Computed values

| Formula | Space group | Case | Functional | Remark | Surface energy per unit area [J/m^2] |
|---|---|---|---|---|---|
| trigonal TlTaTeO6 | P312, trigonal | (0001) surface | r2SCAN | may be polar | 0.55 |